First-principles data

Task: estimate the r2SCAN with HSE06 band edges result for CrHf on amorphous HfO2 (remark: a learned potential made the glass; doubtful).
Answer: p-type Schottky barrier 4.37 eV

Task: estimate the r2SCAN with HSE06 band edges result for amorphous SiO$_2$ with an IrPb overlayer (remark: a learned potential made the glass; doubtful).
Answer: p-type Schottky barrier 5.25 eV

Task: estimate the r2SCAN with HSE06 band edges result for amorphous ZrO$_2$ with a Zr$_3$Ir overlayer (remark: a learned potential made the glass; doubtful).
Answer: p-type Schottky barrier 4.23 eV

Q: What does r2SCAN with HSE06 band edges give for AgNb on amorphous HfSiO4 (remark: a learned potential made the glass; doubtful)?
A: The p-type Schottky barrier is 4.74 eV.

Q: What does r2SCAN with hybrid band edges give for the interface between amorphous MgTiO$_3$ and 4H-SiC (remark: a learned potential made the glass)?
A: The E$_v$(4H-SiC) - E$_v$(MgTiO$_3$) is 2.60 eV.

Q: What does r2SCAN with HSE06 band edges give for amorphous HfO$_2$ with an IrSi overlayer (remark: a learned potential made the glass; doubtful)?
A: The p-type Schottky barrier is 3.81 eV.

Task: estimate the r2SCAN with HSE06 band edges result for W3In on amorphous SiO2 (remark: a learned potential made the glass; doubtful).
Answer: p-type Schottky barrier 5.13 eV

Task: estimate the r2SCAN with HSE06 band edges result for amorphous Al$_2$O$_3$ with a Zr$_3$Sc overlayer (remark: a learned potential made the glass; doubtful).
Answer: p-type Schottky barrier 4.91 eV

Q: What does r2SCAN with hybrid band edges give for amorphous Al0.8B0.2O0.33N0.78 on GaN (remark: a learned potential made the glass)?
A: The E$_v$(GaN) - E$_v$(Al$_{0.8}$B$_{0.2}$O$_{0.33}$N$_{0.78}$) is 0.0260 eV.

Q: What does r2SCAN with HSE06 band edges give for amorphous SiO$_2$ with an IrMo overlayer (remark: a learned potential made the glass; doubtful)?
A: The p-type Schottky barrier is 4.88 eV.

Task: estimate the r2SCAN+rVV10 with HSE06 band edges result for SrNb$_4$O$_6$ (001) on top of Bi$_2$Se$_3$ (0001) (remark: this method failed a lab check: a barrier's change between two metals on one substrate).
Answer: p-type Schottky barrier 1.49 eV

Q: What does r2SCAN with hybrid band edges give for the interface between amorphous Sc$_{0.8}$Ti$_{0.2}$O$_{1.6}$ and 4H-SiC (remark: a learned potential made the glass)?
A: The E$_v$(4H-SiC) - E$_v$(Sc$_{0.8}$Ti$_{0.2}$O$_{1.6}$) is 2.15 eV.

Q: What does r2SCAN with HSE06 band edges give for amorphous SiO$_2$ with a Ru$_3$Be overlayer (remark: a learned potential made the glass; doubtful)?
A: The p-type Schottky barrier is 4.85 eV.

Q: What does r2SCAN with HSE06 band edges give for amorphous ZrO$_2$ with an Ag overlayer (remark: a learned potential made the glass; doubtful)?
A: The p-type Schottky barrier is 3.86 eV.

Task: estimate the r2SCAN+rVV10 with HSE06 band edges result for LuS (100) on top of PdSe$_2$ (001) (remark: this method failed a lab check: a barrier's change between two metals on one substrate).
Answer: p-type Schottky barrier 0.399 eV

Task: estimate the r2SCAN with HSE06 band edges result for IrMo on amorphous Al2O3 (remark: a learned potential made the glass; doubtful).
Answer: p-type Schottky barrier 4.02 eV

Task: estimate the r2SCAN with hybrid band edges result for amorphous Al0.9Nd0.1O0.91N0.39 on GaN (remark: a learned potential made the glass; 4f levels left out).
Answer: E$_v$(GaN) - E$_v$(Al$_{0.9}$Nd$_{0.1}$O$_{0.91}$N$_{0.39}$) 0.211 eV

Q: What does r2SCAN with hybrid band edges give for the interface between amorphous Ta$_{0.9}$La$_{0.1}$O$_{2.4}$ and GaN (remark: a learned potential made the glass)?
A: The E$_v$(GaN) - E$_v$(Ta$_{0.9}$La$_{0.1}$O$_{2.4}$) is 1.13 eV.

Q: What does r2SCAN with HSE06 band edges give for amorphous ZrO$_2$ with a GaZr overlayer (remark: a learned potential made the glass; doubtful)?
A: The p-type Schottky barrier is 4.06 eV.

Task: estimate the r2SCAN with HSE06 band edges result for amorphous SiO$_2$ with a Co$_3$Mo overlayer (remark: a learned potential made the glass; doubtful).
Answer: p-type Schottky barrier 5.08 eV

Q: What does r2SCAN with HSE06 band edges give for amorphous SiO$_2$ with a Ga$_3$Ti overlayer (remark: a learned potential made the glass; doubtful)?
A: The p-type Schottky barrier is 4.98 eV.

Task: estimate the r2SCAN with HSE06 band edges result for amorphous ZrO$_2$ with an AlPd overlayer (remark: a learned potential made the glass; doubtful).
Answer: p-type Schottky barrier 3.99 eV

Task: estimate the r2SCAN with HSE06 band edges result for amorphous Al$_2$O$_3$ with a Pt$_3$Sr overlayer (remark: a learned potential made the glass; doubtful).
Answer: p-type Schottky barrier 4.69 eV

Q: What does r2SCAN with hybrid band edges give for amorphous Zr0.8La0.2O1.9 on GaN (remark: a learned potential made the glass)?
A: The E$_v$(GaN) - E$_v$(Zr$_{0.8}$La$_{0.2}$O$_{1.9}$) is 1.17 eV.